DFT results

We ran HSE06 on the N–N complex (N_O–N_O) in polar orthorhombic hafnium oxide in Pca2_1, no. 29 (charge -1, spin 1/2, on the O site with 3 Hf at a mean 2.10 Å and the O site with 4 Hf at a mean 2.18 Å, about C1 symmetry, nucleus: N with 3 Hf at 2.10 to 2.17 Å, part of the defect and with the most spin) (remark: this charge is never the stable one; the electron may be partly the host's own) and found that its p-orbital spin population in the atom's PAW sphere is 0.510 electrons.